Calculated properties

We ran HSE06 on a Sn_Al center (site 3 of 3) in Al5BaSc4 (space group P4/mmm, no. 123) (1-in-20 replacement) and found that its energy of substitution is 0.13 eV.

When a Cu_Mg center in MgO3Zn2 (space group C2221, no. 20) (1-in-8 replacement) is calculated with r2SCAN+D3(BJ), the energy of substitution is 5.13 eV.

We ran r2SCAN+SOC on a Ge_Sb center in Au4Ba2Ga3Sb (space group P-4m2, no. 115) (1-in-4 replacement) (remark: doubtful: it includes the strain energy of another functional's geometry) and found that its energy of substitution is 0.19 eV.

We ran SevenNet-0 (machine-learned potential) on a Cl_O center (site 1 of 3) in CaGeHfO5 (space group C2/c, no. 15) (1-in-20 replacement) and found that its energy of substitution is 3.21 eV.

When a N_C center (site 3 of 3) in AlC3RuTi5 (space group R3m, no. 160) (1-in-12 replacement) is calculated with PBEsol, the energy of substitution is -2.30 eV.

We ran HSE06+D3(BJ) on a B_Se center in 2H beta-GaSe (1-in-16 replacement) (remark: doubtful: it includes the strain energy of another functional's geometry) and found that its energy of substitution is 4.73 eV.

We ran r2SCAN on Ir substituting for Pt (4-fold site) in Y2FePt3Ge4 (space group P-4m2) (1 in 12) and found that its energy of substitution is 0.19 eV.

We ran PET-OMAD-S (machine-learned potential) on a Sn_As center in As4HgMgSi2 (space group I-4, no. 82) (1-in-20 replacement) and found that its energy of substitution is 1.21 eV.

We ran HSE06 on a Te_Se center in Bi2Pt3Se2 (space group I213, no. 199) (1-in-8 replacement) and found that its energy of substitution is 0.20 eV.

When an Ag_Pd center in Mg5PdZn2 (space group Fmmm, no. 69) (1-in-4 replacement) is calculated with SevenNet-0 (machine-learned potential), the energy of substitution is 1.10 eV.

We ran r2SCAN+rVV10 on a Sb_Ge center (5-fold site) in AlCu4Ge3Y2 (space group C222, no. 21) (1-in-9 replacement) and found that its energy of substitution is 0.19 eV.

When a Ru_Ge center in A15 GeV3 (1-in-8 replacement) is calculated with HSE06, the energy of substitution is 0.30 eV.

When a Zn_Ga center in Au2GaPdSc4 (space group R-3m, no. 166) (1-in-4 replacement) is calculated with LDA (remark: doubtful: it includes the strain energy of another functional's geometry), the energy of substitution is 0.56 eV.

We ran HSE06 on a Ga_Cu center in CuO3Sr2 (space group Immm, no. 71) (1-in-5 replacement) (remark: doubtful: it includes the strain energy of another functional's geometry) and found that its energy of substitution is -1.62 eV.

We ran HSE06 on a Sr_Eu center in EuI4La (space group C2/c, no. 15) (1-in-4 replacement) (remark: doubtful: it includes the strain energy of another functional's geometry) and found that its energy of substitution is -0.11 eV.

When an I_Te center (next to 2 Hg and 2 Mg) in Cd2HgMg2Te5 (space group Cm, no. 8) (1-in-15 replacement) is calculated with mBEEF (remark: doubtful: it includes the strain energy of another functional's geometry), the energy of substitution is 0.62 eV.

When a vanadium-on-Sn substitution in NbS2Se2Sn (space group P-3m1, no. 164) (1-in-4 replacement) is calculated with r2SCAN (remark: doubtful: it includes the strain energy of another functional's geometry), the energy of substitution is -1.37 eV.

We ran MACE-MPA-0 (machine-learned potential) on a S_Se center in SeSn3Te2 (space group P-3m1, no. 164) (1-in-4 replacement) and found that its energy of substitution is 0.08 eV.

We ran r2SCAN on a Cu_Co center (next to 4 Al and 4 Co) in AlCo3 (space group Fm-3m, no. 225) (1-in-24 replacement) and found that its energy of substitution is 0.49 eV.

When a vanadium-on-Hf substitution (site 1 of 2) in Hf2Se8TaTi (space group P2/m, no. 10) (1-in-4 replacement) is calculated with optB88-vdW (remark: doubtful: it includes the strain energy of another functional's geometry), the energy of substitution is 2.13 eV.

We ran r2SCAN on a Ga_B center (site 1 of 3) in B3Nb2 (space group C2/c, no. 15) (1-in-30 replacement) and found that its energy of substitution is 3.31 eV.

We ran LDA on a Cl_Se center (site 2 of 3) in GeS3Se3Sn2 (space group P3m1, no. 156) (1-in-12 replacement) and found that its energy of substitution is -1.40 eV.

We ran r2SCAN+rVV10 on P substituting for Ti in anatase TiO2 (space group I41/amd) (1 in 10) and found that its energy of substitution is 5.23 eV.

When a Ga_Hg center in CdCsHgRbSb2 (space group P3m1, no. 156) (1-in-4 replacement) is calculated with MACE-MPA-0 (machine-learned potential), the energy of substitution is 0.31 eV.